First-principles data

MnPdSb$_4$ in P2/m
functional: r²SCAN
magnetic moment: 0.00 μB/atom

SrHg$_2$CdF$_8$ in I-4m2
functional: r²SCAN + SOC
valence spin splitting: 1 meV
conduction spin splitting: 0.00 meV

Sr$_2$ZnPtO$_6$ in C2/m
functional: r²SCAN
calculated whole band gap of the insulating spin: 2.10 eV

W$_3$Rh$_5$ in Cmmm
functional: r²SCAN
plasma frequency: 4.53 eV
rms Fermi velocity: 3.80 ×10⁵ m/s
resistivity times mean free path: 10.0 ×10⁻¹⁶ Ω m²
lowest plasma frequency: 4.35 eV
highest plasma frequency: 4.82 eV
resistivity times mean free path along best axis: 9.23 ×10⁻¹⁶ Ω m²

Bi$_2$CoGaO$_6$ in Cm
functional: r²SCAN+U
electron effective mass: 1.50 m_e

K3PaSn2O6 in P-3m1
functional: r²SCAN
electron mass (in the ab plane): 1.6 m_e

Sr$_5$O(PO$_4$)$_3$ in P6$_3$/m
functional: HSE06
calculated band gap: 3.28 eV

Nb$_6$RhPt in Pm-3
functional: r²SCAN
colour CIELAB (L*): 85
colour CIELAB (a*): -3
colour CIELAB (b*): 0.00
colour CIELAB (C*): 3

ZnIn$_2$CrCl$_6$ in Cm
functional: r²SCAN+U+rVV10 shifted to the HSE06 gap
refractive index at 589 nm (nearly perpendicular to the ab plane): 1.95
refractive index at 589 nm (along b): 1.97
refractive index at 589 nm (at 8° from a): 1.98

CoPt2 in Cmcm
functional: r²SCAN
formation energy: -0.12 eV/atom

RbPbTaS$_4$ in P2$_1$/m
functional: r²SCAN shifted to the HSE06 gap + SOC
onset of direct absorption at 1 per μm: 3.13 eV
calculated onset above band gap: 0.07 eV
onset of direct absorption at 10 per μm: 3.32 eV
direct absorption at 589 nm: 0.00 per μm
efficiency of an ideal solar cell 0.5 μm thick by direct absorption: 3.1 %

CoPa2S6 in P21/c
functional: r²SCAN
electron density of states mass: 4.0 m_e
effective density of conduction states at 300 K: 2e+20 per cm³
distance to the next conduction band of its spin: 0.00 eV
distance to the conduction bottom of the other spin: 0.20 eV
hole mass: 2.2 m_e
hole density of states mass: 2.4 m_e

PtAuAl$_2$ in P4mm
functional: r²SCAN
absorption of a small sphere in water (400 to 700 nm): 12 μm²/μm³
absorption of a small sphere in water (700 to 1350 nm): 7.0 μm²/μm³

La$_2$NiPt$_3$Al$_4$ in P-4m2
functional: r²SCAN
width of hyperbolic range: 0.00 eV
mean interband ε2 from 800 to 2500 nm: 36

Nb$_5$Cu$_4$Ge$_4$ in I4/m
functional: r²SCAN
states at the Fermi level: 0.29 per eV per atom

Zr$_4$RhZn in I422
functional: r²SCAN
absorption of a small sphere in water (400 to 700 nm): 15 μm²/μm³
absorption of a small sphere in water (700 to 1350 nm): 4.1 μm²/μm³

Ta$_2$MnRu in Fm-3m
functional: r²SCAN
unscreened plasma energy of free electrons: 4.48 eV
lowest plasmon: 13.46 eV
sunlight absorbed by an opaque piece: 43 %
daylight through a 10 nm film: 13 %
mean interband ε2 from 800 to 2500 nm: 26

SrAl2Ge2 in I4/mmm
functional: HSE06
calculated band gap: 0.00 eV

LaBiO$_2$Cl$_2$ in P4mm
functional: r²SCAN shifted to the HSE06 gap + SOC
refractive index at long wavelengths: 2.20
electronic permittivity: 4.85
refractive index at 589 nm: 2.28
birefringence at long wavelengths: 0.104
birefringence at 589 nm: 0.117
Abbe number: 19

Pt$_2$BrCl in R3m
functional: r²SCAN+rVV10 shifted to the HSE06 gap
refractive index at 589 nm (across c): 6.06
refractive index at 589 nm (along c): 4.36

RhPd$_2$Be$_3$ in P4/mmm
functional: r²SCAN
nearest neighbours (Rh–Be): 2.34 Å
nearest neighbours (Pd–Be): 2.42 Å

CaLa$_2$BiO$_6$ in R3
functional: r²SCAN
elastic constant (C11): 194 GPa
elastic constant (C12): 104 GPa
elastic constant (C13): 61.3 GPa
elastic constant (C33): 97.3 GPa
elastic constant (C44): 43.2 GPa
elastic constant (C14): -0.6 GPa

AgF$_3$ in Pnma
functional: r²SCAN shifted to the HSE06 gap
calculated onset above band gap: 0.27 eV
onset of direct absorption at 10 per μm: 2.37 eV
direct absorption at 589 nm: 0.00 per μm
efficiency of an ideal solar cell 0.5 μm thick by direct absorption: 13.4 %

Sc$_4$Bi$_2$SbAs in P2/m
functional: r²SCAN+rVV10
electrons per atom (filled shells, As 4p): 4.1
band centre from the Fermi level (filled shells, As 4p): -2.94 eV

CsLiYBr$_5$ in C2/c
functional: r²SCAN+rVV10
mean Bader basin volume (Cs): 39.4 Å³
mean Bader basin volume (Li): 4.1 Å³
mean Bader basin volume (Y): 14.7 Å³
mean Bader basin volume (Br): 43.7 Å³

Rh$_2$ZnGa in P4/mmm
functional: r²SCAN
volume: 13.3 Å³/atom

BaZnSn$_2$F$_8$ in P-1
functional: r²SCAN+rVV10
elastic constant (C11): 65.6 GPa
elastic constant (C12): 28.6 GPa
elastic constant (C13): 14.2 GPa
elastic constant (C22): 43.1 GPa
elastic constant (C23): 21.3 GPa
elastic constant (C33): 76.4 GPa

AmSb$_5$O$_{12}$ in R-3m
functional: r²SCAN
electron mass (in the ab plane): 26 m_e
electron mass (along c): 22 m_e

Ba$_3$ScIn$_4$ in P4/mmm
functional: r²SCAN
colour CIELAB (L*): 78
colour CIELAB (a*): 3
colour CIELAB (b*): 6
colour CIELAB (C*): 7

MgIn$_5$Ga in P4/mmm
functional: r²SCAN
mean Bader basin volume (Mg): 8.6 Å³
mean Bader basin volume (In): 28.6 Å³
mean Bader basin volume (Ga): 22.0 Å³

Mg3In2Ga2 in P-1
functional: r²SCAN
colour CIELAB (L*): 93
colour CIELAB (a*): 0.00
colour CIELAB (b*): -1
colour CIELAB (C*): 1

SrIr$_2$Zn$_3$ in Cmcm
functional: r²SCAN
reflectance (450 nm): 45 %
reflectance (550 nm): 52 %
reflectance (633 nm): 51 %
reflectance (650 nm): 52 %